DFT results

Si(100)-(2×1):H with one H per dimer atom, etch step (*Si)2(*SiH)SiH + F2(g) → (*Si)2SiHF + *SiHF (F2 breaking the Si-Si dimer bond; biaxially strained by +2%), simulation box with 1.23 nm² in-plane area
functional: r2SCAN+rVV10
remark: its k-points omit Γ, so the gap may be too wide
calculated gap of the thin slab with its surface states (before the step): 1.65 eV
calculated gap of the thin slab with its surface states (after the step, with any gaseous product gone): 1.65 eV

hydrogen-terminated germanium (110) with one Ge-H bond per top-layer atom, etch step F2(g) → 2 F (together on the site's own Ge), with the surface's Ge-Ge (the named bond) and Ge-F parted, and Ge-F formed (the first reaction of F2 near the Ge-Ge back bond of (*Ge)(*GeH)2GeF), simulation box with 1.36 nm² in-plane area
functional: HSE06-D3(BJ)//r2SCAN+rVV10
remark: its k-points omit Γ, so the gap may be too wide
calculated gap of the thin slab with its surface states (before the step): 2.48 eV
highest occupied level of the slab (before the step, relative to vacuum): -5.36 eV
lowest unoccupied level of the slab (before the step, relative to vacuum): -2.88 eV
calculated gap of the thin slab with its surface states (with the products adsorbed): 2.45 eV

hydroxylated monoclinic ZrO₂(1̄11) with 2.3 terminal OH, 2.3 bridging OH and 2.3 H₂O per nm², etch step *Zr + *OH + HF(g) + HF(g) → *Zr-F + HF(g) + H2O(g) (HF turning OH into H2O, with a second HF as the proton's relay), simulation box with 1.33 nm² in-plane area
functional: HSE06-D3(BJ)//r2SCAN+rVV10
remark: the saddle covers only a later part of the step
calculated gap of the thin slab with its surface states (at the transition state): 5.55 eV

monolayer MoS2, with one top S in 16 missing, reaction H2 → H* + H* (dissociative adsorption), simulation box cross-sectional area: 1.40 nm2
functional: HSE06-D3(BJ)//r2SCAN+rVV10
remark: a much lower form of the product may exist; a structure isn't fully relaxed; its k-points omit Γ, so the gap may be too wide
calculated gap of the thin slab with its surface states (after the step, with any gaseous product gone): 1.32 eV
highest occupied level of the slab (after the step, with any gaseous product gone, relative to vacuum): -5.28 eV
lowest unoccupied level of the slab (after the step, with any gaseous product gone, relative to vacuum): -3.96 eV

bare In0.5Ga0.5As(110), etch step (*AsH)(*Cl)GaCl2 → the surface without it + GaCl3(g) (GaCl3 leaving; once the site has reacted with 3 HCl), 1.46 nm² cell
functional: HSE06-D3(BJ)//r2SCAN+rVV10
remark: its k-points omit Γ, so the gap may be too wide; the alloy is an ordered stand-in
calculated gap of the thin slab with its surface states (before the step): 2.06 eV
highest occupied level of the slab (before the step, relative to vacuum): -6.11 eV
lowest unoccupied level of the slab (before the step, relative to vacuum): -4.06 eV
calculated gap of the thin slab with its surface states (after the step, with any gaseous product gone): 2.01 eV
highest occupied level of the slab (after the step, with any gaseous product gone, relative to vacuum): -5.29 eV
lowest unoccupied level of the slab (after the step, with any gaseous product gone, relative to vacuum): -3.27 eV

hydroxylated α-Al₂O₃(0001) surface bearing 15.3 bridging OH per nm², reaction O-SiH2(NEt2)* + H2O → O-SiH2(OH)* + HNEt2 (co-reactant's ligand exchange; following O-H* + SiH2(NEt2)2 → O-SiH2(NEt2)* + HNEt2; the grafted Si is bonded to one O of the surface), simulation box cross-sectional area: 1.37 nm2
functional: HSE06-D3(BJ)//r2SCAN+rVV10
calculated gap of the thin slab with its surface states (before the step): 5.22 eV
highest occupied level of the slab (before the step, relative to vacuum): -5.94 eV
lowest unoccupied level of the slab (before the step, relative to vacuum): -0.72 eV
calculated gap of the thin slab with its surface states (at the transition state): 5.69 eV
calculated gap of the thin slab with its surface states (after the step, with any gaseous product gone): 5.93 eV
highest occupied level of the slab (after the step, with any gaseous product gone, relative to vacuum): -6.82 eV

AlN(101̄0) passivated with a single NH₂ on every outermost Al and a single H on every outermost N, etch step *Al + *NH2 + HCl(g) → *Al-Cl + NH3(g) (HCl turning NH2 into NH3; once the site has reacted with 1 HCl), simulation box with 0.93 nm² in-plane area
functional: HSE06-D3(BJ)//r2SCAN+rVV10
calculated gap of the thin slab with its surface states (before the step): 4.63 eV
highest occupied level of the slab (before the step, relative to vacuum): -6.24 eV
lowest unoccupied level of the slab (before the step, relative to vacuum): -1.60 eV

fluorinated wurtzite ZnO(0001) with 5.6 F per nm² in bridging sites, etch step *ZnF2 + HF(g) → *ZnF2-F + H (on 1 O), where F is shared with Zn and Zn (HF splitting its H-F bond), simulation box with 1.08 nm² in-plane area
functional: HSE06-D3(BJ)//r2SCAN+rVV10
remark: the polar slab has an unscreened field
calculated gap of the thin slab with its surface states (before the step): 2.91 eV
highest occupied level of the slab (before the step, relative to vacuum): -7.64 eV
lowest unoccupied level of the slab (before the step, relative to vacuum): -4.73 eV
calculated gap of the thin slab with its surface states (after the step, with any gaseous product gone): 2.95 eV
highest occupied level of the slab (after the step, with any gaseous product gone, relative to vacuum): -7.78 eV
lowest unoccupied level of the slab (after the step, with any gaseous product gone, relative to vacuum): -4.83 eV

otherwise hydrogen-covered Al₀.₅Ga₀.₅N(0001) surface, reaction NH3(g) + CH3* → NH2* + CH4(g) (exchange with a surface group; the molecule's H atom bonds to the surface group's C atom, and the rest of the molecule stays on the surface) at a surface Ga atom, H on three top atoms in four, a neighbouring Ga bears H, 1.02 nm² cell
functional: HSE06-D3(BJ)//r2SCAN+rVV10
remark: its k-points omit Γ, so the gap may be too wide; one random arrangement of the alloy
calculated gap of the thin slab with its surface states (before the step): 4.48 eV
highest occupied level of the slab (before the step, relative to vacuum): -8.05 eV
lowest unoccupied level of the slab (before the step, relative to vacuum): -3.57 eV
calculated gap of the thin slab with its surface states (after the step, with any gaseous product gone): 4.53 eV
highest occupied level of the slab (after the step, with any gaseous product gone, relative to vacuum): -7.69 eV
lowest unoccupied level of the slab (after the step, with any gaseous product gone, relative to vacuum): -3.16 eV

otherwise hydrogen-covered (110) surface of silicon, reaction SnH3* + H* → SnH2* + H2(g) (elimination from an adsorbed fragment; the group's H leaves with the other site's H) at two bonded surface atoms (Ge-SnH3 and Ge-H), simulation box cross-sectional area: 1.25 nm2
functional: HSE06-D3(BJ)//r2SCAN+rVV10
remark: its k-points omit Γ, so the gap may be too wide
calculated gap of the thin slab with its surface states (before the step): 2.48 eV
highest occupied level of the slab (before the step, relative to vacuum): -5.57 eV
lowest unoccupied level of the slab (before the step, relative to vacuum): -3.09 eV
calculated gap of the thin slab with its surface states (at the transition state): 1.85 eV

pristine GaP(110), etch step *GaF2 + F2(g) → *GaF2-F + F (on 1 P), where F is shared with Ga (F2 splitting its F-F bond; once the site has reacted with 2 F2), simulation box with 1.25 nm² in-plane area
functional: HSE06-D3(BJ)//r2SCAN+rVV10
remark: its k-points omit Γ, so the gap may be too wide; the molecule first splits at other atoms; the saddle covers only a later part of the step
calculated gap of the thin slab with its surface states (at the transition state): 2.30 eV

SiO₂ (amorphous, OH surface density 4.1/nm²), etch step (*O)SiCl3 + HCl(g) → *OH + SiCl4(g) (HCl breaking the last Si-O back bond; once the site has reacted with 2 HCl), Si center, neighbors before reaction O (1.61 Å), Cl (2.01 Å), Cl (2.03 Å) and Cl (2.04 Å), scission of the 1.61 Å bond, 1.45 nm² cell
functional: HSE06-D3(BJ)//r2SCAN+rVV10
remark: one patch of a glass that a learned potential made; one site of one small amorphous model; the surface is metastable, as it has a lower form
calculated gap of the thin slab with its surface states (before the step): 7.50 eV
highest occupied level of the slab (before the step, relative to vacuum): -9.00 eV
lowest unoccupied level of the slab (before the step, relative to vacuum): -1.50 eV
calculated gap of the thin slab with its surface states (after the step, with any gaseous product gone): 7.56 eV
highest occupied level of the slab (after the step, with any gaseous product gone, relative to vacuum): -8.95 eV
lowest unoccupied level of the slab (after the step, with any gaseous product gone, relative to vacuum): -1.39 eV